Simulation summary

When BaEuZn₄Si₃Ge (space group Cm) (superlattice with a 2 + 2 repeat) is calculated with r2SCAN, the density of electronic states g(E) within roughly 0.4 eV on either side of the Fermi level is 0.415 states/eV per atom, the spin polarization near E_F is 60.21 % and the maximum spin magnetic moment on a single atom is 6.884 μ_B. We ran PBEsol on CrMoB (space group P4/mbm) (superlattice with a 1 + 1 repeat) and found that its density of electronic states g(E) within roughly 0.4 eV on either side of the Fermi level is 0.751 states/eV per atom, its G_VRH is 175.1 GPa, its E_Hill is 441.2 GPa, its Poisson's ratio (Hill) is 0.260, its polycrystalline P-wave velocity is 8.057 km s⁻¹ and its v_t (polycrystal) is 4.589 km s⁻¹. We ran HISS on Sc₄CuAuZnAl (space group R3m) (superlattice with a 1 + 1 repeat) and found that its density of electronic states g(E) within roughly 0.4 eV on either side of the Fermi level is 0.463 states/eV per atom. When HfTaSi (space group Ima2) is calculated with TM, the density of electronic states g(E) within roughly 0.4 eV on either side of the Fermi level is 0.514 states/eV per atom. We ran r2SCAN on Cr3Si-type Ta₃Pt and found that its density of electronic states g(E) within roughly 0.4 eV on either side of the Fermi level is 0.941 states/eV per atom. We ran r2SCAN on La2Ni2SnSiN2 (space group P4mm) (1 + 1 superlattice) and found that its density of electronic states g(E) within roughly 0.4 eV on either side of the Fermi level is 0.402 states/eV per atom. When BaAuSi (space group P-6m2) is calculated with WC, the density of electronic states g(E) within roughly 0.4 eV on either side of the Fermi level is 0.692 states/eV per atom. We ran BEEF-vdW on Ti₂Cu₅Ni₅ (space group Pmmm) (superlattice with a 1 + 1 repeat) and found that its density of electronic states g(E) within roughly 0.4 eV on either side of the Fermi level is 0.585 states/eV per atom. We ran MS2 on TaMoRh₂ (space group P4/mmm) (superlattice with a 1 + 1 repeat) and found that its density of electronic states g(E) within roughly 0.4 eV on either side of the Fermi level is 0.705 states/eV per atom. We ran PBEsol on Gd₄BiSbO₄ (space group P4/mmm) (superlattice with a 1 + 1 repeat) and found that its density of electronic states g(E) within roughly 0.4 eV on either side of the Fermi level is 0.150 states/eV per atom, its spin polarization near E_F is -9.90 % and its maximum spin magnetic moment on a single atom is 6.831 μ_B. When HfLi₂AgAuHg (space group Pc) (superlattice with a 2 + 2 repeat) is calculated with r2SCAN, the density of electronic states g(E) within roughly 0.4 eV on either side of the Fermi level is 0.388 states/eV per atom. We ran vdW-DF-cx on HfNiCuAl (space group P3̄m1) and found that its density of electronic states g(E) within roughly 0.4 eV on either side of the Fermi level is 0.475 states/eV per atom. When HfTiIr2 (space group P4/mmm) (1 + 1 superlattice) is calculated with optB88-vdW, the density of electronic states g(E) within roughly 0.4 eV on either side of the Fermi level is 0.928 states/eV per atom. When ZnCdSb₂P₂ (space group Pm) (superlattice with a 1 + 1 repeat) is calculated with HSE06, the density of electronic states g(E) within roughly 0.4 eV on either side of the Fermi level is 0.304 states/eV per atom. We ran r2SCAN on MgAu2Al (space group P63/mmc) and found that its density of electronic states g(E) within roughly 0.4 eV on either side of the Fermi level is 0.205 states/eV per atom. When ordered YSn₀.₅Ge₀.₅ (space group C2/m) (superlattice with a 2 + 2 repeat) is calculated with r2SCAN, the density of electronic states g(E) within roughly 0.4 eV on either side of the Fermi level is 0.484 states/eV per atom. When RuPtCoNi₂Al₃ (space group R3m) (superlattice with a 1 + 1 repeat) is calculated with HSE06, the density of electronic states g(E) within roughly 0.4 eV on either side of the Fermi level is 0.189 states/eV per atom, the spin polarization near E_F is 48.56 % and the maximum spin magnetic moment on a single atom is 2.196 μ_B. We ran r2SCAN on Sc3CuPt (space group P2/m) (1 + 1 superlattice) and found that its density of electronic states g(E) within roughly 0.4 eV on either side of the Fermi level is 0.758 states/eV per atom. We ran HSE06 on U₂BiSbTe₂ (space group P2₁/m) (superlattice with a 2 + 2 repeat) and found that its density of electronic states g(E) within roughly 0.4 eV on either side of the Fermi level is 0.432 states/eV per atom, its spin polarization near E_F is 66.57 % and its maximum spin magnetic moment on a single atom is 2.695 μ_B. We ran HSE06 on Pt2Mo-type MoNi₂ and found that its density of electronic states g(E) within roughly 0.4 eV on either side of the Fermi level is 0.464 states/eV per atom, its G_VRH is 109.0 GPa, its E_Hill is 287.0 GPa, its Poisson's ratio (Hill) is 0.316, its polycrystalline P-wave velocity is 6.387 km s⁻¹ and its v_t (polycrystal) is 3.312 km s⁻¹. When Li2TiCrSe4 (space group P2/m) is calculated with PBEsol, the density of electronic states g(E) within roughly 0.4 eV on either side of the Fermi level is 0.470 states/eV per atom, the spin polarization near E_F is 48.71 % and the maximum spin magnetic moment on a single atom is 2.873 μ_B. We ran PBEsol on TiCu₂ (space group P6/mmm) and found that its density of electronic states g(E) within roughly 0.4 eV on either side of the Fermi level is 0.714 states/eV per atom. When MgCoPtIn (space group P4/mmm) (superlattice with a 1 + 1 repeat) is calculated with WC, the density of electronic states g(E) within roughly 0.4 eV on either side of the Fermi level is 0.641 states/eV per atom. We ran revTPSS on Sr₂Ag₄ZnGe₃ (space group P4̄m2) and found that its density of electronic states g(E) within roughly 0.4 eV on either side of the Fermi level is 0.445 states/eV per atom.